Calculated properties

K₂CdPb intermetallic (space group Cmcm) by CAM-B3LYP (remark: doubtful) => calculated electronic band gap 2.14 eV
Fe₃CoPtNi₇ intermetallic (space group Pmm2) by MS-B86bl => mean density of states in a window of roughly ±0.4 eV centred on EF 0.604 states/eV per atom, spin polarization P close to the Fermi level -46.93 %, maximum site-projected spin moment 3.111 Bohr magnetons
beryllium calcium oxide BeCaO₂ (space group I4̄2d), +1% (001) biaxial strain by DD-PBE0 => onset of the high-absorption region (α ≥ 10/μm) 8.351 eV, reflectance at 589 nm 7.383 %, refractive index n (λ = 589 nm) 1.746, absorption index k at 589 nm 0.000, refractive index n (λ = 193 nm) 1.946, absorption index k at 193 nm 0.000
In3BiO7 (space group Cmcm) by PBEsol => formation energy per atom -1.34 eV per atom
La4Pt3Zn (space group Pmm2) by vdW-DF-cx => mean density of states in a window of roughly ±0.2 eV centred on EF 0.815 states/eV per atom
Al₆Se₃S₂ (space group R3̄m) by PBEsol (remark: doubtful: it relaxed to a cell whose proportions differ from the given one's by over 8%) => formation energy per atom -0.43 eV per atom
Y₄Co₃Zn intermetallic (space group Pmm2), -1% (010) biaxial strain by MACE-MPA-0 (machine-learned potential) => strain energy 0.728 meV atom⁻¹, mean biaxial stress (tension positive) -0.545 GPa
Bi₄Sb₂Se₉ (space group Cm) by r²SCAN+D3(BJ) => density 6.984 g/cc, avg. NN distance rNN 2.854 angstrom, cell parameter a 19.60 angstrom, unit-cell parameter b 4.102 angstrom, unit-cell edge length c 13.59 angstrom, angle between the a and c axes of the conventional cell 128.8 °
La2Hf2SiO9 (space group C2/m) by r2SCAN => density 7.043 g/cc, avg. NN distance rNN 1.923 angstrom, cell parameter a 17.41 angstrom, unit-cell parameter b 6.049 angstrom, unit-cell edge length c 7.769 angstrom, angle between the a and c axes of the conventional cell 111.5 °
RhCoZnAl intermetallic (space group F4̄3m) by PBEsol => B0 198 GPa
Se₂S (space group P1), -3.6% (001) biaxial strain by HSE06+D3 => cell parameter a 5.635 angstrom, unit-cell parameter b 5.669 angstrom, unit-cell edge length c 5.996 angstrom, density 3.390 g/cc, avg. NN distance rNN 2.207 angstrom, smallest first-neighbour distance of sulfur 2.181 angstrom
KRbH₂I₄ (space group I4) by MACE-MPA-0 (machine-learned potential) => isotropic shear modulus μ (Hill approximation) 4.37 GPa, VRH-averaged elastic modulus E 11.30 GPa, Γ-point frequency of the computational cell's topmost phonon branch 911.9 cm⁻¹, relative energy taking the I422 atomic ordering with 100% unlike-species pairs as zero -2.267 meV atom⁻¹, νH 0.292, polycrystalline P-wave velocity 2.065 km s⁻¹